DFT results

Within r2SCAN+rVV10, La3SeS3 (R-3) is found to have a mean Bader basin volume V_Bader of La of 22.2 Å3, a mean Bader basin volume V_Bader of Se of 31.2 Å3 and a mean Bader basin volume V_Bader of S of 31.5 Å3.
NpCl3 (neptunium(III) chloride) (P6_3/m, no. 176) was studied in r2SCAN+U, where its mean Bader basin volume V_Bader of Np equals 19.8 Å3 and its mean Bader basin volume V_Bader of Cl equals 26.8 Å3.